First-principles data

* TiVF6 in R-3, No. 148: r2SCAN+U elastic stiffness C11 48.2 GPa, elastic stiffness C12 -26.9 GPa, elastic stiffness C13 14.7 GPa, elastic stiffness C33 70.7 GPa, elastic stiffness C44 43.3 GPa, elastic stiffness C14 -23.6 GPa